Calculated properties

V₄W(101̄1) (space group R3̄m), 10.6 Å thick film | DFT-PBEsol | DOS within ~0.2 eV of E_F: 1.298 states/eV per atom
Hf₂NiC(110) (space group Cmcm), 16.4 Å thick film | DFT-HSE06 | DOS within ~0.2 eV of E_F: 0.371 states/eV per atom
CaLa₂O₂(100) (space group I4/mmm), 8.2 Å thick film | SCAN+rVV10 (remark: doubtful) | DOS within ~0.2 eV of E_F: 0.691 states/eV per atom
ZrPt₆Zn₅(010) (space group Cmmm), 18.0 Å thick film | DFT-PBEsol | DOS within ~0.2 eV of E_F: 0.418 states/eV per atom
TaWMo₂(010) (space group Immm), 9.0 Å thick film | rMS-RPBEl | DOS within ~0.2 eV of E_F: 0.711 states/eV per atom
Y₄ZnAl, (101) film, around 10 Å in thickness | vdW-DF-cx | DOS within ~0.2 eV of E_F: 1.275 states/eV per atom
MoPt₃Cu₂(101) (space group P4/mmm), 10.7 Å thick film | DFT-r2SCAN | DOS within ~0.2 eV of E_F: 0.643 states/eV per atom
Zr₂Ni₃CuGa₂ (space group P3m1) | DFT-PBEsol | DOS within ~0.2 eV of E_F: 0.525 states/eV per atom | G_VRH: 72.03 GPa | Hill-averaged Young's modulus: 188.1 GPa | single-crystal elastic constant C11: 271.4 GPa | single-crystal elastic constant C12: 123.0 GPa | single-crystal elastic constant C13: 99.27 GPa
Ti5Nb2 (space group C2/c), (001) surface, 10.7 Å film | DFT-HSE06 (remark: doubtful: the cells may differ in a second way, such as a distortion that only some of them made, so their differences needn't come from the stated change) | DOS within ~0.2 eV of E_F: 0.771 states/eV per atom
MnFe₂Ni₃(100) (space group C2/m), 7.4 Å thick film | SOGGA | DOS within ~0.2 eV of E_F: 1.153 states/eV per atom | spin polarisation near the Fermi level: -62.15 % | highest spin magnetic moment among all atomic sites: 3.218 μ_B
Y4Ag2ZnAl (space group R-3m) | DFT-HSE06 | DOS within ~0.2 eV of E_F: 0.543 states/eV per atom
Y₂Rh₂Zn(010) (space group C2/c), 10.6 Å thick film | DFT-HSE06 | DOS within ~0.2 eV of E_F: 0.454 states/eV per atom
Y3CuAl5 (space group P-62m), (10-10) surface, 18.1 Å film | DFT (LDA) | DOS within ~0.2 eV of E_F: 0.448 states/eV per atom
Fe2Ge (space group I4/mmm), (101) surface, 11.3 Å film | DFT-r2SCAN | DOS within ~0.2 eV of E_F: 0.531 states/eV per atom | spin polarisation near the Fermi level: -38.71 % | highest spin magnetic moment among all atomic sites: 2.848 μ_B
Sc2Pd2Ga (space group Immm), (100) surface, 6.4 Å film | DFT-PBEsol | DOS within ~0.2 eV of E_F: 0.989 states/eV per atom
Nb₅WMn₄ (space group P4/mmm) | DFT-HSE06 | DOS within ~0.2 eV of E_F: 0.383 states/eV per atom
Ti4CSb2, (001) film, about 14 Å thick (on the ordered crystal's own axes), with Hf for the outermost Ti | optB88-vdW | DOS within ~0.2 eV of E_F: 0.703 states/eV per atom
SrNi₂Ga₂ (space group P4/nmm) | DFT-HSE06 | DOS within ~0.2 eV of E_F: 0.458 states/eV per atom
CoNiCu(100) (space group P4/nmm), 4.9 Å thick film | DFT (LDA) | DOS within ~0.2 eV of E_F: 1.016 states/eV per atom | spin polarisation near the Fermi level: -64.36 % | highest spin magnetic moment among all atomic sites: 1.826 μ_B
Fe5O8 (space group C2/m), (110) surface, 14.3 Å film | DFT-r2SCAN | DOS within ~0.2 eV of E_F: 0.192 states/eV per atom | spin polarisation near the Fermi level: -99.93 % | highest spin magnetic moment among all atomic sites: 4.046 μ_B
IrB2 (space group Pmmn), (001) surface, 8.0 Å film | DFT-r2SCAN | DOS within ~0.2 eV of E_F: 0.366 states/eV per atom
TiTaCu (space group P4/nmm), (100) surface, 6.4 Å film | HSEsol | DOS within ~0.2 eV of E_F: 0.646 states/eV per atom
ZrPtZnIn, (110) film, around 9 Å in thickness | DFT-PBEsol (remark: doubtful) | DOS within ~0.2 eV of E_F: 0.326 states/eV per atom
Y3NiZn2Al3 (space group P-62m), (10-10) surface, 6.0 Å film | BLYP | DOS within ~0.2 eV of E_F: 0.948 states/eV per atom